Computed values

DFT (r2SCAN) gives La2RuP in Amm2 a Re εr at 633 nm wavelength of 1.8 and an imaginary part of the relative permittivity at 633 nm of 22.